According to rev-vdW-DF2//r2SCAN+rVV10, the reaction [C6H6N]* + HfCl4 → Cl* + [C6H6N]HfCl3 at a full inhibitor layer of aniline (bound by aniline + OH* → C6H6N* + H2O; 3.3 per nm²), less one molecule per cell, on La2O3(0001) (hexagonal, hydroxylated, 10.0 OH/nm²) (slab cell with a surface area of 1.20 nm²) (remark: not checked against measurements; in the adsorbed product the ligand only bridges to the surface; the slab has a lower form; the surface has many forms, and lower ones may exist) has a ΔE, separated reactants → adsorbed products of -1.30 eV.
At the transition-state theory on optB88-vdW//r2SCAN+rVV10 level, the reaction HfCl4 → HfCl3* + Cl* at a full inhibitor layer of 1,3-diisopropylimidazol-2-ylidene (bound by IiPr → IiPr*; 1.3 per nm²) on bare Cu(111) (1.48 nm² cell, gas at 10 Pa) (remark: not checked against measurements; from a constrained structure, not a true saddle; the product can fall back, so it assumes a further step that takes 1 s; the top may be a constrained point on the way into the layer; with estimated vibrations) shows a log₁₀ of the net reaction rate per surface site (s⁻¹) at 150 °C, side reactions ignored of -3.6, a log₁₀ of the net reaction rate per surface site (s⁻¹) at 250 °C, side reactions ignored of -5.3 and a log₁₀ of the net reaction rate per surface site (s⁻¹) at 350 °C, side reactions ignored of -6.3.
According to rev-vdW-DF2//r2SCAN+rVV10, the reaction HfCp2Me2 → C12H15Hf* + H* (by C-H scission; HfCp2Me2 = bis(cyclopentadienyl)dimethylhafnium) at a full inhibitor layer of acetic acid (bound by AcOH → C2H3O2* + ½ H2; 7.6 per nm²), less one molecule per cell, on bare Ru(0001) slab (slab cell with a surface area of 1.57 nm²) (remark: not checked against measurements; a higher saddle may lie on the way; from a constrained structure, not a true saddle; the inhibitors move aside, over an unknown barrier) has an E_TS relative to the separated reactants of 2.70 eV, a ΔE‡ (from the adsorbed state) of 3.12 eV and a ΔE_TS = E_TS(with inhibitor) − E_TS(without inhibitor), best site on each surface of 3.73 eV.
According to RPBE//r2SCAN+rVV10, (dimethylamino)trimethylsilane adsorbed on θ-TaN(0001) slab with a complete layer of NH sitting where the next N atoms would be (slab cell with a surface area of 0.89 nm²) (remark: not checked against measurements; a structure isn't fully relaxed; its electronic state is in doubt) has an energy change on adsorption of the intact molecule (negative if bound) of 0.40 eV.
According to transition-state theory on HSE06-D3(BJ)//r2SCAN+rVV10, H2 adsorbed on amorphous Ta2O5 with 4.7 OH per nm², carrying the product of O-H* + MoOCl4 → O-MoOCl3* + HCl (1.27 nm² slab cell, gas phase at 10 Pa) (remark: not checked against measurements; one patch of a glass that a learned potential made; the precursor's own reaction is doubtful; the slab has a lower form) has a log10 of the equilibrium fractional coverage by the intact molecule at 250 °C, ignoring reactions of -7.6.
According to r2SCAN+rVV10, the reaction Ru(chd)(CO)3 → Ru(chd)(CO)2* + CO* (Ru(chd)(CO)3 = tricarbonyl(1,3-cyclohexadiene)ruthenium) on bare Co(0001) slab (slab cell with a surface area of 0.84 nm²) (remark: this method missed its lab check on barriers; a lower path may exist; a structure isn't fully relaxed) has a ΔE‡ (from the adsorbed state) of 0.31 eV and an E_TS relative to the separated reactants of -2.52 eV.
According to transition-state theory on ωB97M-V//r2SCAN+rVV10, the reaction O-H* + Ru(tmm)(CO)3 → O-Ru(CO)3(tmm·H)* (Ru(tmm)(CO)3 = tricarbonyl(trimethylenemethane)ruthenium) at a full inhibitor layer of benzoic acid (bound by PhCOOH + OH* → C7H5O2* + H2O; 3.4 per nm²), less one molecule per cell, on a-SiO2 slab with 4.1 surface OH per nm² (1.45 nm² slab cell, gas phase at 10 Pa) (remark: not checked against measurements; one patch of a glass that a learned potential made; the product can fall back, so it assumes a further step that takes 1 s; the slab has a lower form; with estimated vibrations) has a log₁₀ of the net reaction rate per surface site (s⁻¹) at 150 °C, side reactions ignored of -18.4, a log₁₀ of the net reaction rate per surface site (s⁻¹) at 250 °C, side reactions ignored of -17.6 and a log₁₀ of the net reaction rate per surface site (s⁻¹) at 350 °C, side reactions ignored of -17.1.
According to transition-state theory on ωB97M-V//r2SCAN+rVV10, Mo(CO)6 adsorbed on a full inhibitor layer of trimethoxy(phenyl)silane (bound by SiPh(OMe)3 + H* → SiC8H11O2* + CH4O; 1.8 per nm²) on a-Al2O3 slab with 7.2 surface OH per nm² (slab cell with a surface area of 1.11 nm²) (remark: not checked against measurements; one patch of a glass that a learned potential made; the slab has a lower form; with estimated vibrations) has an Arrhenius desorption activation energy of the intact molecule at 250 °C of 0.61 eV, a log10 of the rate coefficient for molecular desorption in s⁻¹ at 150 °C of 9.2, a log10 of the rate coefficient for molecular desorption in s⁻¹ at 250 °C of 10.6 and a log10 of the rate coefficient for molecular desorption in s⁻¹ at 350 °C of 11.5.
According to rev-vdW-DF2//r2SCAN+rVV10, the reaction [C6H6N]* + CCTBA → [C6H6N]Co2(CO)5(C6H10)* + CO (CCTBA = dicobalt hexacarbonyl tert-butylacetylene) at a full inhibitor layer of aniline (bound by aniline → C6H6N* + ½ H2; 4.5 per nm²), less one molecule per cell, on clean TiN(100) (slab cell with a surface area of 1.78 nm²) (remark: not checked against measurements; from a constrained structure, not a true saddle) has an E_TS relative to the separated reactants of 2.30 eV and a ΔE‡ (from the adsorbed state) of 3.02 eV.
At the rev-vdW-DF2//r2SCAN+rVV10 level, the reaction WF6 → WF5* + F* at a full inhibitor layer of acetylacetone (enol) (bound by Hacac → C5H7O2* + ½ H2; 2.7 per nm²), less one molecule per cell, on bare W(110) slab (slab cell with a surface area of 1.48 nm²) (remark: not checked against measurements) shows a ΔE, separated reactants → adsorbed products of -3.50 eV.
At the transition-state theory on HSE06-D3(BJ)//r2SCAN+rVV10 level, the reaction Ru(dmpd)* + H2 → RuH(dmpd)* + H* (with that H on an atom that held the fragment) on amorphous MoO3 with 4.1 OH per nm² (a model of molybdenum's native oxide), carrying the product of O-H* + Ru(dmpd)2 → O-Ru(dmpd)* + Hdmpd (1.46 nm² cell, gas at 10 Pa) (remark: not checked against measurements; from a constrained structure, not a true saddle; one patch of a glass that a learned potential made; the precursor's own reaction is doubtful; with estimated vibrations) shows an Arrhenius parameter E_a for the rate constant from the adsorbed state at 250 °C of 1.02 eV, a common logarithm of the forward reaction rate coefficient (per second, from the adsorbed state) at 250 °C of 2.1, a log10 of the rate constant of the reverse reaction in s⁻¹ at 250 °C of -2.5 and a log10 of the site-normalised forward rate (s⁻¹) at 250 °C, reverse step neglected of -5.6.
According to transition-state theory on HSE06-D3(BJ)//r2SCAN+rVV10, H2 adsorbed on Si(100)-(2×1), with one H on each dimer atom, carrying the product of Si-H* + MoCp2H2 → Si-MoH2(C5H5)* + CpH (slab cell with a surface area of 1.18 nm²) (remark: not checked against measurements; the precursor's own reaction is doubtful) has a log10 of the rate coefficient for molecular desorption in s⁻¹ at 150 °C of 11.5, a log10 of the rate coefficient for molecular desorption in s⁻¹ at 250 °C of 11.5, a log10 of the rate coefficient for molecular desorption in s⁻¹ at 350 °C of 11.4 and a log10 of the rate coefficient for molecular desorption in s⁻¹ at 450 °C of 11.3.
At the transition-state theory on optB88-vdW//r2SCAN+rVV10 level, tetrakis(dimethylamido)hafnium adsorbed on a full inhibitor layer of (dimethylamino)dimethyl(3,3,3-trifluoropropyl)silane (bound by SiMe2(C2H4CF3)(NMe2) + H* → SiC5H10F3* + C2H7N; 1.7 per nm²) on amorphous HfO2 with 6.7 OH per nm² (1.19 nm² cell) (remark: not checked against measurements; one patch of a glass that a learned potential made; with estimated vibrations) shows an Arrhenius desorption activation energy of the intact molecule at 250 °C of 0.93 eV, a log10 of the rate coefficient for molecular desorption in s⁻¹ at 150 °C of 7.9, a log10 of the rate coefficient for molecular desorption in s⁻¹ at 250 °C of 10.1 and a log10 of the rate coefficient for molecular desorption in s⁻¹ at 350 °C of 11.5.
At the transition-state theory on optB88-vdW//r2SCAN+rVV10 level, the reaction Si(OH)(OtBu)3 → Si(OtBu)3* + OH* (Si(OH)(OtBu)3 = tris(tert-butoxy)(hydroxy)silane) at a full inhibitor layer of aniline (bound by aniline → C6H6N* + ½ H2; 2.6 per nm²) on bare Mo(110) (1.54 nm² cell, gas at 10 Pa) (remark: not checked against measurements; a product has no bond to the surface, and might desorb; an unconfirmed saddle; other bonds change too; the inhibitors move aside, over an unknown barrier; with estimated vibrations) shows a log₁₀ of the net reaction rate per surface site (s⁻¹) at 150 °C, side reactions ignored of -29.3, a log₁₀ of the net reaction rate per surface site (s⁻¹) at 250 °C, side reactions ignored of -24.4 and a log₁₀ of the net reaction rate per surface site (s⁻¹) at 350 °C, side reactions ignored of -21.0.
According to optB88-vdW//r2SCAN+rVV10, the reaction O-[C3H9Si]* + Ru(EtCp)2 → O-Ru(EtCp)* + [C3H9Si]EtCp (Ru(EtCp)2 = bis(ethylcyclopentadienyl)ruthenium) at a full inhibitor layer of (dimethylamino)trimethylsilane (bound by SiMe3(NMe2) + H* → SiC3H9* + C2H7N; 2.8 per nm²), less one molecule per cell, on wurtzite CoO(0001) with 5.7 bridging OH per nm² (a model of cobalt's native oxide) (1.40 nm² cell) (remark: not checked against measurements; this method nearly closes the oxide's gap) has a ΔE, separated reactants → adsorbed products of 1.96 eV and an overall energy change of reaction from isolated reactants to isolated products of 2.56 eV.
At the transition-state theory on optB88-vdW//r2SCAN+rVV10 level, the reaction Ru(EtCp)2 → Ru(EtCp)* + EtCp* (Ru(EtCp)2 = bis(ethylcyclopentadienyl)ruthenium) at a full inhibitor layer of aniline (bound by aniline → C6H6N* + ½ H2; 3.0 per nm²) on bare Rh(111) slab (0.99 nm² slab cell, gas phase at 10 Pa) (remark: not checked against measurements; an unconfirmed saddle; crowded by its periodic images; its electronic state is in doubt; r2SCAN+rVV10's magnetism here may be an artefact; the inhibitors move aside, over an unknown barrier; with estimated vibrations) shows a common logarithm of the forward reaction rate coefficient (per second, from the adsorbed state) at 250 °C of -23.7.
According to transition-state theory on HSE06-D3(BJ)//r2SCAN+rVV10, H2 adsorbed on amorphous Si3N4 with 4.3 NH2 and 4.3 NH per nm², carrying the product of N-H* + Ru(acac)2(CO)2 → N-Ru(acac)(CO)2* + Hacac (2.33 nm² slab cell, gas phase at 10 Pa) (remark: not checked against measurements; one patch of a glass that a learned potential made; the precursor's own reaction is doubtful; the slab has a lower form) has a log10 of the equilibrium fractional coverage by the intact molecule at 250 °C, ignoring reactions of -6.9.
According to transition-state theory on optB88-vdW//r2SCAN+rVV10, HfCl4 adsorbed on clean β-Mo2N-type tetragonal W2N(001) (1.46 nm² slab cell, gas phase at 10 Pa) (remark: not checked against measurements; its electronic state is in doubt; the slab has a lower form) has a log10 of the equilibrium fractional coverage by the intact molecule at 250 °C, ignoring reactions of 0.0.
According to transition-state theory on rev-vdW-DF2//r2SCAN+rVV10, the reaction Si-H* + MoOCl4 → Si-Cl* + MoHOCl3 on Si0.5Ge0.5(100)-(2×1), with one H on each dimer atom (1.22 nm² cell, gas at 10 Pa) (remark: this method missed its lab check on sticking probabilities; a higher saddle may lie on the way; a lower path may exist; an electron probably moves on adsorption; one random arrangement of the alloy) has a log₁₀ of the net reaction rate per surface site (s⁻¹) at 150 °C, side reactions ignored of -1.7, a log₁₀ of the net reaction rate per surface site (s⁻¹) at 250 °C, side reactions ignored of -1.6, a log₁₀ of the net reaction rate per surface site (s⁻¹) at 350 °C, side reactions ignored of -1.4 and a log₁₀ of the net reaction rate per surface site (s⁻¹) at 450 °C, side reactions ignored of -1.3.
According to rev-vdW-DF2//r2SCAN+rVV10, the reaction Ru(tmm)(CO)3 → Ru(tmm)(CO)2* + CO (Ru(tmm)(CO)3 = tricarbonyl(trimethylenemethane)ruthenium) at a full inhibitor layer of pyridine (bound by pyridine → pyridine*; 1.9 per nm²) on amorphous RuO2 film on Ru(0001) bearing 3.8 OH/nm² (model of the native oxide on Ru) (slab cell with a surface area of 1.57 nm²) (remark: not checked against measurements; its electronic state is in doubt; one patch of a glass that a learned potential made; the reference layer relaxed to a lower form) has an overall energy change of reaction from isolated reactants to isolated products of 0.85 eV.
According to rev-vdW-DF2//r2SCAN+rVV10, the reaction [C4H9O3P]H* + HfCl4 → [C4H9O3P]HfCl3* + HCl at a full inhibitor layer of butylphosphonic acid (bound by BuPO3H2 + OH* → PC4H10O3* + H2O; 1.4 per nm²) on amorphous WO3 slab with a surface OH density of 4.1 per nm², modeling the native oxide on tungsten (slab cell with a surface area of 1.46 nm²) (remark: not checked against measurements; an unconfirmed saddle; one patch of a glass that a learned potential made) has an E_TS relative to the separated reactants of -0.51 eV and a ΔE‡ (from the adsorbed state) of 0.45 eV.
At the optB88-vdW//r2SCAN+rVV10 level, the reaction MoO2Cl2 → MoO2Cl* + Cl* at a full inhibitor layer of aniline (bound by aniline → aniline*; 1.3 per nm²) on bare Ir(111) slab (slab cell with a surface area of 1.59 nm²) (remark: not checked against measurements) shows an E_TS relative to the separated reactants of -2.31 eV, a ΔE_TS = E_TS(with inhibitor) − E_TS(without inhibitor), best site on each surface of -0.50 eV and a ΔE, separated reactants → adsorbed products of -2.53 eV.